Calculated properties

[HSE06] Cr3GaHfSe8 [R3m], spins up-up-down: largest spin moment on one atom = 3.047 μB